First-principles data

Within PET-OMAD-S (machine-learned potential), a tetragonal Ti₄N₅(100) slab (space group I4/m) (13.2 Å slab) is found to have a specific surface energy of 1.73 J/m^2.
Within PBEsol, RaAg2SiSe4 (space group I222) (remark: doubtful) is found to have a mean electronic dielectric constant ε_∞ of 7.555 and a polarization-averaged long-wavelength refractive index of 2.749.